Calculations on MgPb3Sn2S6 in P3m1, no. 156 with HSE yield a computed bandgap energy of 0.33 eV.
Calculations on NbW4CrN6 in P-6m2, no. 187 (↑↓↑↓ spin stacking of (0001) planes) with r²SCAN (remark: doubtful: the cells may be in different spin or electronic states, so their differences needn't come from the stated change) yield an energy referenced to the state obtained from a ferromagnetic (FM) initial guess of -4.71 meV per Cr atom.
With GGA-PBEsol, we obtain for Fe2Co2Cu5Au3 in Cm, no. 8 (-1% equibiaxial strain in (001)) a longest Co–neighbour distance in the first coordination sphere of 2.880 angstrom and an out-of-plane strain ε_⊥ for the (001) orientation of 1.333 %.
Calculations on Ga4BN4Sb in R3m, no. 160 with vdW-DF2 yield a mean density of states in a window of roughly ±0.2 eV centred on E_F of 0.082 states/eV per atom.
With r²SCAN, we obtain for MoMn3Se4 in P-43m, no. 215 (using the MoMn3Te4 cell parameters) (remark: doubtful) a mean density of states in a window of roughly ±0.2 eV centred on E_F of 0.750 states/eV per atom, a spin polarization ratio near the Fermi energy of -100 % and a highest spin magnetic moment among all atomic sites of 4.231 μ_B.
With r²SCAN+rVV10, we obtain for CrCu7 in Fm-3m, no. 225 a magnetization M of 0.53 Bohr magnetons per atom.
With GGA-PBEsol, we obtain for MgSnTe2 in P4/nmm, no. 129 a frequency of the lowest Γ-point optical mode (negative values denote imaginary frequencies) of 21.19 cm-1, an optical reflectance for 589 nm light of 60.27 %, an extinction coefficient at 589 nm of 3.908, a RI at 193 nm of 1.186 and an extinction coefficient at 193 nm of 2.417.
Calculations on Hg6STe5 in P3m1, no. 156 with GGA-PBEsol yield a C44 of 11.30 GPa, a Poisson's ratio from the Hill-averaged bulk and shear moduli of 0.362, an isotropic aggregate V_P of 2.773 km s⁻¹, a polycrystalline transverse sound velocity of 1.288 km s⁻¹ and a Debye temperature from elastic constants of 134.5 K.
Calculations on In3P2As in Immm with GGA-PBEsol yield a mean density of states in a window of roughly ±0.2 eV centred on E_F of 0.537 states/eV per atom.
With GGA-PBEsol, we obtain for CsScH2P2O8 in P21/c, no. 14 (+1.5% [100] uniaxial strain) a strain-induced change in total energy of 0.745 meV atom⁻¹ and a σ (uniaxial, tension positive) of 1.272 GPa.
Calculations on ordered Zr3Co2Si1.5Ge1.5 in Amm2, no. 38 with BEEF-vdW (remark: doubtful: it includes the strain energy of another functional's geometry) yield a formation energy from the elements of -0.76 eV atom⁻¹.
With MACE-MPA-0 (machine-learned potential), we obtain for CoNi5Si3 in Amm2, no. 38 a frequency of the lowest Γ-point optical mode (negative values denote imaginary frequencies) of 133.6 cm-1.
With rMS-RPBEl, we obtain for Mg2Ag3PdAl4 in P1, no. 1 (+2.4% strain along the [100] axis, no transverse cell relaxation) a mean density of states in a window of roughly ±0.2 eV centred on E_F of 0.290 states/eV per atom.
With GGA-PBEsol, we obtain for WO3 in P-421m, no. 113 a computed bandgap energy of 1.22 eV. Experiment gives WO3 (phase not stated) a band gap of 2.7 eV (indirect, approximate).
Calculations on ordered LiIn0.5Al0.5STe0.5Se0.5 in P1, no. 1 with PET-MAD-S 1.6 (machine-learned potential) yield a formation energy from the elements of -1.15 eV atom⁻¹.
Calculations on HfPdAu6 in C2, no. 5 with MS1 (remark: doubtful: it includes the strain energy of another functional's geometry) yield an energy relative to the C2/m ordering with 50% unlike pairs of 6.799 meV atom⁻¹.
With PBEsol+DMFT, we obtain for ErZrCo2 in Fm-3m (+3% biaxial strain in the (110) plane, other dimensions held) a largest paramagnetic-state d-shell local moment at long times of 0.465 μ_B, a highest instantaneous on-site magnetic moment of the d electrons of 1.496 μ_B and a quasi-particle mass in units of the bare band mass of 1.806.
Calculations on Pd8Ag in I4/mmm, no. 139 (+2.4% equibiaxial strain in (001)) with r²SCAN yield a mean density of states in a window of roughly ±0.2 eV centred on E_F of 1.708 states/eV per atom, a strain-induced change in total energy of 6.025 meV atom⁻¹ and a mean in-plane stress (negative in compression) of 2.227 GPa.
With HSE, we obtain for PbZn3SSe3 in Pmm2, no. 25 (+0.5% [010] uniaxial strain) a length of lattice vector a of 4.056 angstrom, a b-axis length of 8.898 angstrom, a cell length c of 5.677 angstrom, a ρ of 5.449 g cm⁻³, an average nearest-neighbor distance of 2.504 angstrom and a shortest Zn–neighbor distance in the first coordination shell of 2.402 angstrom.
With SCAN, we obtain for Cs2Te3 in Cmc21, no. 36 (-1% [100] uniaxial strain) an average electron effective mass of 0.43 m0.
Calculations on Pb3V2O7 in I4/mmm with GGA-PBEsol (remark: doubtful) yield a formation energy from the elements of -1.82 eV atom⁻¹.
Calculations on ordered In0.75Ga0.25As0.5Sb0.5 in Pmm2, no. 25 (+1.5% equibiaxial strain in (001)) with GAM yield a strain-induced change in total energy of 2.665 meV atom⁻¹ and a mean in-plane stress (negative in compression) of 0.884 GPa.
Calculations on melilite-type Ba2CdGe2O7 with r²SCAN yield a formation energy from the elements of -2.33 eV atom⁻¹.
Calculations on ordered Cs0.5Rb0.5CaBi in P4mm, no. 99 with GGA-PBEsol yield a frequency of the lowest Γ-point optical mode (negative values denote imaginary frequencies) of 42.89 cm-1.